{"compound": "ordered Cd₀.₅Hg₀.₅S₀.₅Te₀.₅", "space_group": "Pmm2", "method": "Stillinger-Weber (force field)", "average volume per atom [Å3/atom]": 29.1}
{"compound": "LiLa3In4", "space_group": "I4mm", "method": "PBEsol", "heat of formation [eV/atom]": -0.47}